Computed values

NaAgIn2Te4 [I-42m] was studied in PBEsol, where its K_0 equals 34 GPa.
Within PET-OMat-S (machine-learned potential), TaW6 [R-3] is found to have a K_0 of 279 GPa.
Zr2TiGe2 [P4/mbm] was studied in PET-MAD-S 1.6 (machine-learned potential), where its K_0 equals 110 GPa.
Cs2ThH2S4 [P-1] was studied in MACE-MPA-0 (machine-learned potential), where its K_0 equals 17 GPa.
Sn5Ge3Si4 [P3m1] was studied in MACE-MPA-0 (machine-learned potential), where its K_0 equals 56 GPa.
Within PET-MAD-S 1.6 (machine-learned potential), LaCu2P2 [P4/nmm] is found to have a K_0 of 96 GPa.
Within MACE-MPA-0 (machine-learned potential), FeNi5B4 [C2/m] is found to have a K_0 of 239 GPa.
NaLiPb2S3 [Cm] was studied in PBEsol, where its K_0 equals 23 GPa.
Within MACE-MPA-0 (machine-learned potential), Ni2CuAl [I4/mmm] is found to have a K_0 of 164 GPa.
Cd2ZrO4 [P4322] was studied in MACE-MPA-0 (machine-learned potential), where its K_0 equals 123 GPa.
YScIrZn [F-43m] was studied in PET-OMAD-S (machine-learned potential), where its K_0 equals 111 GPa.
Within PET-OMat-S (machine-learned potential), AlSnS2 [I4/mcm] is found to have a K_0 of 39 GPa.
FeNi5 [Pmmm] was studied in EAM (force field), where its K_0 equals 219 GPa.
Within PET-OMat-S (machine-learned potential), Zr6RuSe2 [P-62m] is found to have a K_0 of 114 GPa.
Within PET-OMAD-S+D3(BJ) (machine-learned potential), Cs2PbCd2Se4 [C2/m] is found to have a K_0 of 30 GPa.
ZrOsFeSn [P-43m] was studied in PET-OMat-S (machine-learned potential), where its K_0 equals 178 GPa.
Mo2ReS5Te [Cm] was studied in rVV10, where its K_0 equals 47 GPa.
Ta3W4N7 [P-6m2] was studied in PBEsol, where its K_0 equals 386 GPa.
Within PBEsol, Pb3P2Se6 [P-3] is found to have a K_0 of 37 GPa.
Within MACE-MPA-0 (machine-learned potential), LaCoPbGeSi [Imm2] is found to have a K_0 of 72 GPa.
Ti4Co [I4/m] was studied in MACE-MPA-0 (machine-learned potential), where its K_0 equals 122 GPa.
Y2Pd6In [P-3m1] was studied in r²SCAN, where its K_0 equals 122 GPa.
Mg6Se2STe3 [P31m] was studied in PET-MAD-S 1.6 (machine-learned potential), where its K_0 equals 42 GPa.
ScAu8Ga2 [C2/m] was studied in PBEsol, where its K_0 equals 131 GPa.
NbRu3Ge2 [P4/mmm] was studied in PBEsol, where its K_0 equals 247 GPa.
Within SevenNet-0 (machine-learned potential), La3Pd2NiSn3 [P-62m] is found to have a K_0 of 84 GPa.
Within MACE-MPA-0 (machine-learned potential), TiNbCo2Pt2Al2 [C222] is found to have a K_0 of 195 GPa.
Within PBEsol, CaPtGe [P21/c] is found to have a K_0 of 68 GPa.
Cu3AgCd2Si2Te8 [C2] was studied in PET-OMat-S (machine-learned potential), where its K_0 equals 45 GPa.
Within PBEsol, Cs2TaBr3ClI2 [Fmm2] is found to have a K_0 of 11 GPa.
Sc3Ir2Co [P-3m1] was studied in PBEsol, where its K_0 equals 163 GPa.
Within SevenNet-l3i5 (machine-learned potential), Ca5MgTe5S [Cm] is found to have a K_0 of 36 GPa.